{"compound": "gaseous Zr2(NMe2)8 in the saturated vapor over solid Zr2(NMe2)8", "system": "molecular solid, C2/c, 2 f.u. per primitive cell, assumed isostructural with the hafnium analogue", "method": "r2SCAN-D4//rev-vdW-DF2", "remark": "the same calculation in rev-vdW-DF2 missed its lab check on differences between like compounds; melting and decomposition are ignored; this method overstates metal-organics' vapor pressures, on average over tenfold; a very soft mode may overstate the entropy and pressure", "gas-phase mole fraction at the 1 Torr saturation temperature": 1.4e-09}
{"compound": "(110) face of bare copper", "system": "ordered monolayer of the thiol C6H6S (R-SH → RS* + ½ H2, R = phenyl), areal density 4.46 nm⁻², 2-molecule supercell", "method": "rev-vdW-DF2", "remark": "this kind of calculation missed its lab check; without the metal adatoms that real thiolates bind; such tilts were far too large", "average inclination of the tails to the substrate normal [degrees]": 29}
{"compound": "short-circuited TiN(111)/Hf0.5Zr0.5O2(001)/TiN(111) capacitor with a polar Pca2_1 film and Ti-terminated electrodes", "system": "ordered-alloy film 8 cation planes thick, rock-salt TiN strained to match it, abrupt single-domain model, polarization from the cubic fluorite reference, 1/6 fewer O per outermost cation at the top interface, P pointing away from the top interface", "method": "RPBE on r2SCAN+rVV10 geometries", "remark": "the same calculation in HSE06 missed its lab check; the film became distorted at an interface", "Schottky barrier for electrons ΦBn (P away from the contact) [eV]": 0.79, "electron Schottky barrier height with polarization pointing toward the interface [eV]": 0.31}
{"compound": "decomposition of surface-bound CH3OH to surface-bound CH2OH and H on Ru(0001) with 5.9 coadsorbed Cl atoms per nm²", "system": "surface cell area 1.02 nm²", "method": "optB88-vdW//rev-vdW-DF2", "remark": "the same calculation in rev-vdW-DF2 missed its lab check on clean surfaces' barriers", "reaction barrier measured from the adsorbed reactant [eV]": 1.00, "reverse barrier referenced to the products adsorbed separately [eV]": 0.68, "transition-state destabilisation relative to the clean surface, both energies referenced to the gas (positive = less stable) [eV]": 0.00}
{"compound": "gaseous SiMe2(NiPr2)", "system": "name: (diisopropylamido)dimethylsilicon", "method": "binary-encounter-Bethe (BEB) theory on G0W0 levels//ωB97X-D3(BJ)", "remark": "this method missed its lab check", "total electron ionization (EI) cross-section maximum [Å²]": 30.6}
{"compound": "amorphous Ga-Zn oxide (Ga:Zn = 1:5)", "system": "Zn atom (neighbours O at 1.90, 1.95 and 1.99 Å; nearest metal Zn at 2.82 Å; 2.63 Å from the defect) at interstitial H (charge +1; as a hydroxyl; nearest metals Zn at 2.4 Å, Zn at 2.5 Å, Zn at 2.6 Å, Zn at 2.6 Å and Ga at 2.8 Å)", "method": "HSE06 ΔSCF on r2SCAN geometries", "remark": "not checked against measurements; a learned potential made the glass; without the cell's charged background, about 0.2 eV higher per unit of positive charge", "Zn 2p core-level binding energy shift relative to the Zn average in the defect-free film [eV]": 0.93}
{"compound": "In-Ga-Zn oxide (amorphous, 2:3:1 metal atomic ratio)", "system": "In atom (with a share of the trapped electrons; neighbours O at 2.09, 2.16, 2.31 and 2.54 Å; nearest metal In at 2.83 Å; 4.63 Å from the defect) at interstitial H (charge -1; as a hydroxyl; nearest metals In at 2.6 Å, Ga at 2.6 Å, In at 2.7 Å, Ga at 2.8 Å and In at 2.8 Å)", "method": "r²SCAN", "remark": "a learned potential made the glass; metals trap two of the electrons, and in HSE06 such forms are almost never as stable as charge +1; includes a lasting rearrangement of the glass", "defect-induced increase in the s-electron population of the atom's sphere": 0.12}
{"compound": "Ta", "space_group": "Im-3m", "system": "Ta-site Zn impurity at the screw dislocation (b = 1/2⟨111⟩), b = 1/2⟨111⟩, ξ ∥ ⟨111⟩, defect repeated periodically every 8.5 Å along the line", "method": "PBEsol", "shortest bond length of Zn at the dislocation core [Å]": 2.73, "net charge of Zn at the dislocation core from Löwdin population analysis [e]": 1.12, "distance from the dislocation core center to the most stable site [Å]": 3.0, "ΔV/V (Voronoi) of its most favorable site in the clean core [%]": 0.6}
{"compound": "O vacancy whose neighbors include 2 N in place of 2 O, near the interface of a-HfO2 on a-SiO2", "system": "0.3 Å into the a-HfO2 from interface 1", "method": "TASK", "remark": "one site in one model; a metastable level in HSE06; involves a charge at which two N have bonded as N2 or its anion; includes a wider rearrangement of the stack; its depth differs with its charge; the same calculation in HSE06 missed its lab check", "thermodynamic charge-state transition energy (+2/+1) measured from the valence band top of amorphous HfO2 [eV]": 1.82}
{"compound": "NaCl-type MgO supercell (16 f.u.) with 1 Al and 1 Li substituting for Mg", "system": "lowest-energy configuration found, zero stress, SG I4/mmm, pseudocubic a ≤ b ≤ c, single-domain, 0 K, strain held fixed", "method": "PBEsol", "remark": "the same calculation in r2SCAN+rVV10 missed its lab check; r2SCAN+rVV10 misses the rise in permittivity seen in real (Be,Mg)O films", "orientationally averaged static dielectric constant": 10.9, "static dielectric constant ε0 in the a direction": 10.9, "b-axis static dielectric constant": 10.9, "εc(0)": 10.8}
{"compound": "amorphous InGaZnO4 of low density (5.24 g/cm³)", "system": "O atom (bonded to 2 In, 1 Ga and 1 Zn; 3.05 Å from the defect) at an O vacancy with one H 2.1 Å away (charge -1; as H on metal; the missing O was bonded to 2 Ga and 1 Zn; the metals nearest to the vacant site are Ga at 1.4 Å, Ga at 1.4 Å, Zn at 1.9 Å, Ga at 3.8 Å and In at 3.8 Å)", "method": "r²SCAN", "remark": "such values missed their lab check; a learned potential made the glass; metals trap two of the electrons, and in HSE06 such forms are almost never as stable as charge +1", "C_Q (e²qQ/h) of ¹⁷O [MHz]": -2.58, "quadrupolar asymmetry": 0.33}
{"compound": "superlattice of alternating (001) layers of perovskite SrTiO3 and SrZrO3", "system": "1:3 layering, zero stress, Pc, pc axes labelled a ≤ b", "method": "PBEsol", "remark": "not checked against measurements", "lattice constant a [Å]": 4.060, "cell parameter along the b axis [Å]": 4.060, "c-axis length [Å]": 4.030, "V per formula unit [Å^3]": 66.43, "⟨B–X–B⟩ angle (B = octahedral cation, X = bridging anion) [degrees]": 157.7, "maximum absolute deviation of the lattice angles α, β, γ from 90° [degrees]": 0.2}
{"compound": "the gas-phase dissociative electron attachment e⁻ + Ge(Me-amd)2 → Ge(Me-amd)⁻ (rearranged) + Me-amd", "system": "Me-amd: N,N'-dimethylacetamidinato", "method": "B2GP-PLYP-D3(BJ)//ωB97X-D3(BJ)", "remark": "not checked against measurements", "thermodynamic energy threshold E_thr at 0 K [eV]": 3.26}
{"compound": "monolayer α-In2Se3-type AlInSe3 whose planes run Se, Al, Se, In, Se from the bottom", "system": "whole-cell coherent switching with frozen lattice, polar form: 4-fold metal down", "method": "r²SCAN", "remark": "not checked against measurements", "ferroelectric switching barrier from the polar form [meV per 5-atom cell]": 279.25, "energy barrier for back-switching from the reversed polarization [meV per 5-atom cell]": 79.83}
{"compound": "In-Ga-Zn oxide (amorphous, 10:1:1 metal atomic ratio)", "system": "In atom (bonded to 6 O; 2.36 Å from the defect) at an O vacancy (charge +2; the missing O was bonded to 3 In; nearest metals In at 1.8 Å, In at 2.4 Å, In at 2.5 Å, In at 3.2 Å and In at 3.3 Å)", "method": "LAK on r2SCAN geometries", "remark": "such values missed their lab check, which had only other elements; a learned potential made the glass", "¹¹⁵In NMR quadrupolar coupling parameter C_Q [MHz]": -255}
{"compound": "Ta(HI)NI3 adsorbed on N-terminated ε-TaN(10-11)", "method": "r2SCAN+rVV10//rev-vdW-DF2", "remark": "the same calculation in rev-vdW-DF2 missed its lab check; some starts fell apart, so it may be short-lived", "reaction energy to form it from solid tantalum and gaseous HI, NH3 and H2 [eV]": -8.30}
{"compound": "gas-phase reaction Ti(C5Me5)(OMe)3 → Ti(OMe)3 + C5Me5", "method": "ωB97M-V//PBE0-D3(BJ)", "remark": "not checked against measurements; unsure, as CCSD(T) disagrees", "reaction free energy at 500 K and 1 bar [kJ/mol]": 165, "reaction free energy at 700 K and 1 bar [kJ/mol]": 121}
{"compound": "baddeleyite (ZrO2)", "system": "complex of aluminum at the zirconium position and nitrogen at the oxygen position (Al_Zr–N_O), charge +1, spin 1/2, on the O site with 3 Zr at a mean 2.09 Å, about C1 symmetry, nucleus: N with 1 O at 1.39 Å, 1 Al at 1.93 Å and 1 Zr at 2.24 Å, part of the defect and with the most spin", "method": "HSE06", "remark": "this charge is never the stable one", "smallest-magnitude principal value of the ¹⁴N hyperfine tensor [MHz]": -7.91, "¹⁴N HFC principal value Aii (second largest in magnitude) [MHz]": -10.6, "A(¹⁴N) principal value (largest in magnitude) [MHz]": 115, "core-polarization correction to the ¹⁴N Fermi-contact hyperfine coupling [MHz]": -41.5}
{"compound": "T-phase (P42/nmc) HfO2 (101) film with 6 layers of metal ions and vacuum on both sides", "system": "indexed on a 3.6 × 3.6 × 5.2 Å cell, with 2 H2O taken up on each face, doped with 2 Y for Hf and 1 O vacancy per 45 Å² cell, dopants in the second cation layer at the face with the lower vacuum level before doping", "method": "one-shot HSE06 on r2SCAN+rVV10 orbitals and geometries", "remark": "not checked against measurements; sensitive to the arrangement of H; the k-mesh can miss a band edge", "vacuum level minus VBM at the face whose vacuum level was higher before doping [eV]": 7.72, "IP (face with the lower vacuum level prior to doping) [eV]": 6.34, "EA at the face with the higher vacuum level prior to doping [eV]": 2.45, "electron affinity at the face with the lower vacuum level before doping [eV]": 1.08, "computed bandgap (counting any surface states) [eV]": 5.26}
{"compound": "cuprite (Cu2O)", "system": "complex of nitrogen at the oxygen position and a hydrogen interstitial defect (N_O–H_i), q = 0, point group Cs", "method": "HSE06 at r2SCAN's lattice", "remark": "the structure may be metastable in r2SCAN", "nitrogen–hydrogen bond distance in the defect center [Å]": 1.041}
{"compound": "clean rutile-type SnO2(110)", "system": "etch step *Sn + *OH + HCl(g) → *Sn-Cl + H2O(g) (HCl turning OH into H2O; once the site has reacted with 1 HCl), 1.29 nm² surface cell", "method": "HSE06-D3(BJ)//r2SCAN+rVV10", "remark": "not checked against measurements; a better way to the gas may need less; sensitive to the slab's thickness", "energy required to desorb the volatile reaction product [eV]": 2.09}
{"compound": "Al3GaP4", "space_group": "P-43m", "system": "platinum at the gallium position (Pt_Ga), alloy with an ordered atomic arrangement", "method": "DD-RSH-CAM", "closest platinum–phosphorus distance, charge state +2 [Å]": 2.31, "off-center displacement of Pt (charge state +2) [Å]": 0.06, "closest platinum–phosphorus distance, charge state +1 [Å]": 2.32, "off-center displacement of Pt (charge state +1) [Å]": 0.14, "closest platinum–phosphorus distance, charge state 0 [Å]": 2.36, "off-center displacement of Pt (charge state 0) [Å]": 0.01}
{"compound": "gaseous GaMeBr2", "system": "name: dibromo(methyl)gallium", "method": "binary-encounter-Bethe (BEB) theory on Hartree-Fock orbitals with an ωB97M-V threshold", "remark": "not checked against measurements", "Maxwellian electron-impact ionization rate coefficient at Te = 2 eV [m³/s]": 3.4e-16}
{"compound": "wurtzite ZnO", "space_group": "P63mc", "system": "complex of sulfur at the oxygen position and a vacancy on the oxygen sublattice (S_O–V_O), M_tot = 1 μ_B at q = +1, M_tot = 0 μ_B at q = 0", "method": "r²SCAN", "remark": "one charge is never the lowest (negative U)", "ΔQ (+1/0) [amu^½ Å]": 5.30, "maximum atomic displacement between charge states +1 and 0 [Å]": 0.39}
{"compound": "subsurface interstitial O under the Pd(111) surface", "system": "the most weakly bound atom of an adsorbed layer of 10.1 O atoms/nm² (6 per cell), with the others left on the surface, most stable site 2.15 to 4.3 Å deep", "method": "rev-vdW-DF2", "maximum host-atom displacement induced by all O atoms in the cell [Å]": 0.55, "energy cost of the host-lattice distortion caused by all O atoms in the cell together [eV]": 1.57}
{"compound": "In-Ga-Zn oxide (amorphous, 1:3:6 metal atomic ratio)", "system": "O atom (neighbours Ga at 1.81 Å (which has 4 O), Zn at 1.96 Å (5 O), In at 2.11 Å (6 O)), defect-free quenched configuration #6, spectral broadening 1 eV, measured ZnO peak used as the energy calibration standard", "method": "r2SCAN with a full core hole", "remark": "not checked against measurements; a learned potential made the glass", "cross section at the 1st of 2 maxima in the O K-edge NEXAFS spectrum [Mb]": 0.99, "cross section at the 2nd of 2 maxima in the O K-edge NEXAFS [Mb]": 0.66}
{"compound": "α-GaN", "system": "complex of fluorine at the nitrogen position and germanium at the gallium position (F_N–Ge_Ga), M_tot = 0 μ_B at q = +3, M_tot = 1 μ_B at q = +2", "method": "HSE06", "remark": "one charge is never the lowest (negative U); the pair isn't bound at some charges; one vibration describes it poorly; from an extrapolated curve; such values missed their lab check", "HR factor, q = +2, starting at the q = +3 geometry": 49}
{"compound": "β-Ga2O3", "system": "complex of beryllium at the gallium position and a vacancy on the gallium sublattice (Be_Ga–V_Ga), charge state -1, total spin 1/2, Ga sites with CN = 4 (avg. Ga–O 1.84 Å) and CN = 6 (avg. 2.00 Å), point group ≈ C1", "method": "HSE06", "remark": "this charge is never the stable one; the ground state is unsure", "sum of Be atomic spin populations [electrons]": 0.00, "sum of Ga atomic spin populations [electrons]": 0.00, "sum of O atomic spin populations [electrons]": 1.00}
{"compound": "amorphous-phase Al2SiO5", "system": "reaction Al-O + HBr → Al-Br + H-O of one molecule with one Al-O bond, initial state with the molecule next to one typical site: 1.81 Å bond, target Al with 4 O neighbors, leaving O with 3 Al neighbors, angles to the bond 110° and 115°", "method": "r2SCAN+rVV10", "remark": "a learned potential made the glass", "interatomic distance from the attacked Al center to the leaving-group O [Å]": 1.82, "Al···Br separation of the attacked centre and the guest molecule's Br [Å]": 4.38, "distance between the Br of the molecule and the transferred H [Å]": 1.42, "distance between the leaving O and the transferred H [Å]": 3.80}
{"compound": "initially bare tetragonal SrTiO3(001), SrO-ended, after replacing 7.4 O per nm² by 2 F each", "system": "reaction O(surface) + F2(g) → 2 F(surface) + 1/2 O2(g), 1.21 nm² cell", "method": "HSE06//r2SCAN+rVV10", "remark": "not checked against measurements; a rebuilt layer, which a real surface needn't reach", "average reaction energy from zero to this coverage [eV]": -5.57}
{"compound": "HCOOH(ads) → COOH(ads) + H(ads) on acetylacetonate-covered Rh(211) (1.7 ligands/nm²)", "system": "1.78 nm² cell, acac: acetylacetonate", "method": "harmonic transition-state theory on RPBE//rev-vdW-DF2", "remark": "any barrier to entering the layer is left out; no saddle, as the path falls straight to the products", "log10(sr) at 300 °C, with sr the reactive sticking coefficient without blocking by the layer": -4.2}
{"compound": "Si(110), with one H on each top Si atom", "system": "etch step (*Si)(*SiH)2Si• + CCl4(g) → (*Si)(*SiH)2SiCl + CCl3(g) (the dangling bond taking Cl from CCl4), 1.25 nm² cell", "method": "rev-vdW-DF2//r2SCAN+rVV10", "remark": "r2SCAN+rVV10 missed its lab check on barriers; no saddle was found; semilocal DFT tends to lower or remove radicals' barriers; the barrier from the intact adsorbed state is unknown", "max(E_later − E_earlier) over all pairs of states on the reaction pathway, desorption included [eV]": 0.30}